DFT results

When Mg migration by the vacancy mechanism in CdTe (F-43m) (zinc-blende, on Cd's site, paired with a vacancy of Cd, charge -2) is calculated with HSE06, the 3D migration energy barrier Em is 1.05 eV and the energy of the highest-lying transition state in which the impurity atom moves is 0.94 eV.
We ran r²SCAN on Zn_i migration in hexagonal lanthana (charge state 0) and found that its barrier to migration along the (0 0 1) plane is 0.92 eV and its upper limit on E_mig for 3D diffusion is 1.98 eV.
When S migration by the interstitial mechanism in GaN (P63mc) (wurtzite, charge 0) is calculated with r²SCAN, the barrier to migration along the (0 0 1) plane is 1.20 eV and the upper limit on E_mig for 3D diffusion is 1.28 eV.
We ran CCSD(T) embedded in RPA+ on diffusion of N-site O via N vacancies in β-silicon nitride (charge state +2) (remark: At the highest saddle the closed shell isn't the lowest electronic state; A doubles amplitude reaches 0.16, so one determinant may be a poor start; this method missed its lab check) and found that its Em along [0 0 1] is 5.29 eV.
When Cl_i migration in Rb6Cl5 (C2/m) (ion charge: -1, path: the easiest) is calculated with r²SCAN+rVV10 on a learned potential's paths, the Em is 2.00 eV.
When Zn_i migration in orthorhombic yttrium fluoride (charge state 0) is calculated with r²SCAN, the Em along [0 1 0] is 0.47 eV and the upper limit on E_mig for 3D diffusion is 0.94 eV.
We ran RPA+ on r²SCAN's orbitals on O_i migration in hexagonal boron nitride (charge state 0) (remark: this method missed its lab check) and found that its hopping barrier within the (0 0 1) plane is 0.76 eV.
When Ba vacancy migration in BaRhIn4 (Pmma) (path: the easiest) is calculated with r²SCAN on a learned potential's paths, the Em is 1.79 eV.
When Co_i migration in bixbyite indium(III) oxide (charge state +2, unpaired electrons: 3) is calculated with RPA+ on HSE06's orbitals (remark: this method missed its lab check), the energy barrier for migration in three dimensions is 0.90 eV.
When Li_i migration in rhombohedral LAO (charge state +1) is calculated with HSE06 (remark: this method missed its lab check), the energy barrier for migration in three dimensions is 0.54 eV.
When Ca vacancy migration in CaTa4O11 (P6322) (ion charge: 2, path: the easiest) is calculated with HSE06 on a learned potential's paths, the Em is 1.90 eV.
We ran r²SCAN on Ni_i migration in zircon-type ZrSiO4 (charge state +2, unpaired electrons: 2) and found that its Em along [0 0 1] is 0.79 eV and its upper limit on E_mig for 3D diffusion is 2.48 eV.
When Cu_i migration in rutile germania (charge state +2, unpaired electrons: 1) is calculated with RPA+ on r²SCAN's orbitals (remark: this method missed its lab check), the Em along [0 0 1] is 0.35 eV.
We ran RPA+ on HSE06's orbitals on diffusion of Al-site La via Al vacancies in corundum aluminum oxide (charge state -3) (remark: The lowest form has the vacancy as far from the guest as the definition allows, so they may repel, and be kept together only by the definition; this method missed its lab check) and found that its energy barrier for migration in three dimensions is 2.83 eV.
We ran r²SCAN on Cr_i migration in 4H-silicon carbide (charge state +1, unpaired electrons: 1) (remark: If the spin changes on the way, to 3 unpaired electrons, the barrier in r2SCAN could be as low as 3.01 eV; If the spin changes on the way, to 3 unpaired electrons, the barrier in HSE06 could be as low as 3.01 eV; If the spin changes on the way, to 5 unpaired electrons, the barrier in r2SCAN in the smaller cell could be as low as 3.12 eV; this method missed its lab check) and found that its hopping barrier within the (0 0 1) plane is 3.22 eV.
We ran CCSD(T) embedded in RPA+ on Hf_i migration in wurtzite aluminum nitride (charge state +2) (remark: this method missed its lab check) and found that its hopping barrier within the (0 0 1) plane is 2.31 eV.